DFT-r2SCAN predicts that neutral interstitial H (Hᵢ) in NbWTi₂O₈ (Cmm2) (supercell of 24 atoms) has an average DOS within approximately ±0.4 eV of the Fermi level of 0.449 states/eV per atom.
WC gives a (010)-oriented SrZnSn₂ surface (P2₁/m) (film 4.5 angstroms in thickness) a work function Φ of 3.9 eV.
mBEEF gives a (001)-oriented BaScAuTe₃ surface (P2₁/m) (film 9.6 angstroms in thickness) an ionization energy of 5.0 eV.
DFT-PBEsol predicts that a slab model of the (001) surface of Mg₄In₅Ga (roughly 14 angstroms thick, using the ordered phase's crystallographic axes, outermost indium atoms replaced by lead) has a mean nearest-neighbour distance of 3.019 angstrom, a distance between the outermost atomic planes of 12.24 angstrom and a first-neighbor distance from a substitutional site to the film's host atoms of 3.063 angstrom.
DFT-PBEsol predicts that Bi substituting for Se in BeAg2GeSe4 (I-4) (1 in 16) (remark: doubtful) has a net μ_spin per cell of 0.119 Bohr magnetons and a largest local spin magnetic moment μ_spin of 0.022 Bohr magnetons.
DFT-r2SCAN predicts that a (112̄0)-oriented HfTi₂C₂ surface (R3̄m) (film 4.7 angstroms in thickness) has a work function Φ of 3.3 eV.
DFT-r2SCAN predicts that Ta₆CuPd₃ (Amm2) has a cell volume per atom of 16 Å³/atom.
r2SCAN+SOC gives BaSr3CaZn (I4/mmm) an average DOS within approximately ±0.4 eV of the Fermi level of 1.062 states/eV per atom and an enthalpy of mixing ΔH_mix from the P4/mmm end members Ba₄CaZn and Sr₄CaZn of -8.351 meV atom⁻¹.
GAM predicts that Ni₂PtF₈ (C2/m) (remark: not the ground state; doubtful: it includes the strain energy of another functional's geometry) has a formation energy of -1.5 eV atom⁻¹.
DFT-PBEsol gives Nb₂PdSi₂ (P4/mbm) a cell volume per atom of 15 Å³/atom.
MACE-MPA-0 (machine-learned potential) gives ScTiSnN (P6₃mc) a shear modulus (VRH average) of 72.87 GPa, a Hill Young's modulus EH of 178.3 GPa, an elastic stiffness constant C11 of 204.4 GPa, an elastic stiffness constant C12 of 67.20 GPa, an elastic stiffness constant C13 of 52.65 GPa and an elastic stiffness constant C33 of 214.3 GPa.
DFT (LDA) gives a (010)-oriented ZrCoSi surface (Pnma) (film 3.8 angstroms in thickness) an average DOS within approximately ±0.2 eV of the Fermi level of 1.127 states/eV per atom.
DFT-r2SCAN predicts that α-osmium tetraphosphide has a cell volume per atom of 16 Å³/atom.
DFT-HSE06 gives a (110)-oriented Co₃Al₂Si surface (P4/mmm) (film 7.9 angstroms in thickness) (remark: doubtful: the result may owe much to the strain of another method's geometry) a work function Φ of 4.4 eV.
mTASK gives Sn₄S₇O (R3m) (remark: doubtful) a hole eff. mass (directional harmonic avg.) of 1.151 m_e.
DFT-r2SCAN predicts that InGa₂Al₂As₅ (Cm) has a volumetric mass density of 5.814 g/cm^3, a mean nearest-neighbour distance of 2.639 angstrom, a lattice parameter a of 12.65 angstrom, a b lattice parameter of 3.799 angstrom, a length of lattice vector c of 9.384 angstrom and an angle between the a and c axes of the conventional cell of 120.1 degrees.